Calculated properties

1. CdSnAsP in R3m, Mössbauer signal from 119Sn nuclei: r²SCAN+rVV10 Sn Mössbauer shift δ (w.r.t. CaSnO₃ or SnO₂) 1.84 mm/s, tin quadrupole splitting Δ 1.05 mm/s, tin electric field gradient (Vzz) -12.7 ×10²¹ V/m², asymmetry parameter of the electric field gradient at Sn 0.00